Calculated properties

Calculations on the polar orthorhombic Pca21 phase of HfO₂ in which aluminum replaces 12.5% of the cations, filling consecutive cation planes normal to c one at a time, and 3.12% of the oxygen atoms are removed for charge balance (stress-free, Hf28Al4O62 cell, single domain, axis 1 the long one and 3 along the polarization as counted from fluorite) with r2SCAN (remark: not checked against measurements) yield a piezoelectric tensor component e33 of -1.10 C/m2, a piezoelectric tensor component e31 of -2.17 C/m2, a piezoelectric tensor component e32 of -1.23 C/m2, a piezoelectric tensor component e15 of -0.42 C/m2 and a piezoelectric tensor component e24 of 0.83 C/m2.
Calculations on CHC(C)O adsorbed on the Rh(211) surface precovered with 5.6 × 10^14 O atoms/cm² (1.07 nm² cell) with RPBE//rev-vdW-DF2 (remark: the same calculation in rev-vdW-DF2 missed its lab check on clean surfaces; the search may have missed a lower arrangement of the layer) yield a ΔE_form with CH₄, H₂O and H₂ gases as the energy reference of 5.51 eV and a change in E_ads with respect to the pristine surface (positive = less strongly bound) of 0.90 eV.